Calculated properties

unsupported (-111) nanosheet comprising 8 cationic layers of m-Hf0.5Zr0.5O2 (P21/c), Hf and Zr in alternate planes, bare
functional: r2SCAN+rVV10
remark: not checked against measurements
average Bader charge per cation in cation layer 7 from the higher-E_vac surface: 2.67 e
average Bader charge per cation in cation layer 8 from the higher-E_vac surface: 2.63 e